Simulation summary

r²SCAN+rVV10 run on AuCu3-type ScIn3 in Pm-3m (remark: doubtful) finished: near-Fermi-level density of states (DOS, window half-width ≈ 0.2 eV) = 0.479 states/eV per atom, ⟨vF⟩ = 6.043 10⁵ m/s
rev-vdW-DF2 run on tetragonal AgLaSb2 in No. 129 (remark: doubtful) finished: near-Fermi-level density of states (DOS, window half-width ≈ 0.2 eV) = 0.309 states/eV per atom
TPSS run on tetragonal RuMoN in No. 129 finished: near-Fermi-level density of states (DOS, window half-width ≈ 0.2 eV) = 0.693 states/eV per atom
BLYP run on IrO2 in P42/mnm, +2.4% biaxial strain in the (001) plane finished: near-Fermi-level density of states (DOS, window half-width ≈ 0.2 eV) = 0.601 states/eV per atom, energy difference ΔE with respect to the unstrained lattice = 15.07 meV per atom, average of the two in-plane principal stresses (tension taken as positive) = 8.803 GPa
GGA-PBE run on L12 ScGa3 in Pm-3m finished: near-Fermi-level density of states (DOS, window half-width ≈ 0.2 eV) = 0.437 states/eV per atom
vdW-DF-cx run on LiIr in P-6m2 finished: near-Fermi-level density of states (DOS, window half-width ≈ 0.2 eV) = 0.649 states/eV per atom
LDA run on trigonal Al3Pt2 in No. 164, uniaxially strained by -0.5% along [0001] finished: near-Fermi-level density of states (DOS, window half-width ≈ 0.2 eV) = 0.174 states/eV per atom
GGA-PBEsol run on C15 V2Ta in No. 227, +3% isotropic strain within the (001) plane finished: near-Fermi-level density of states (DOS, window half-width ≈ 0.2 eV) = 1.186 states/eV per atom, intraband plasma frequency ωp (isotropic average) = 3.159 eV, ħω_p,ab = 3.049 eV, bare c-axis plasma frequency ωp,c = 3.369 eV, direction-averaged ρλ = 10.49 10⁻¹⁶ Ω m², bulk resistivity × MFP, basal plane = 11.38 10⁻¹⁶ Ω m²
GGA-PBEsol run on tetragonal SnBeS2 in No. 115, with the lattice vectors of BeZnS2 finished: near-Fermi-level density of states (DOS, window half-width ≈ 0.2 eV) = 0.344 states/eV per atom, ⟨vF⟩ = 5.142 10⁵ m/s
GGA-PBEsol run on Heusler AlRu2Ti in No. 225, with the lattice vectors of WRu2Al (remark: doubtful: the average over energy may be far from the value at the Fermi level itself, and can even change the other way) finished: near-Fermi-level density of states (DOS, window half-width ≈ 0.2 eV) = 0.928 states/eV per atom
r²SCAN run on tetragonal ordered Hf0.75Ti0.25N in No. 123 finished: near-Fermi-level density of states (DOS, window half-width ≈ 0.2 eV) = 0.339 states/eV per atom
LDA run on Ti2ZrC3 in P-3m1 finished: near-Fermi-level density of states (DOS, window half-width ≈ 0.2 eV) = 0.152 states/eV per atom
r²SCAN run on Nb2CGa MAX phase finished: near-Fermi-level density of states (DOS, window half-width ≈ 0.2 eV) = 0.416 states/eV per atom
GGA-PBEsol run on rock-salt ZnS in Fm-3m (remark: doubtful) finished: near-Fermi-level density of states (DOS, window half-width ≈ 0.2 eV) = 0.133 states/eV per atom
GGA-PBE run on tetragonal lanthanum aluminum germanide in No. 109, at 0.5 GPa (remark: doubtful) finished: near-Fermi-level density of states (DOS, window half-width ≈ 0.2 eV) = 0.164 states/eV per atom
optB88-vdW run on body-centered cubic lithium finished: near-Fermi-level density of states (DOS, window half-width ≈ 0.2 eV) = 0.474 states/eV per atom, ⟨vF⟩ = 8.421 10⁵ m/s